Within SevenNet-l3i5 (machine-learned potential), neutral interstitial N in hexagonal ZrWAlC in P-6m2 (vs. pure elements, 32 atoms/cell) is found to have an E_f of -1.14 eV.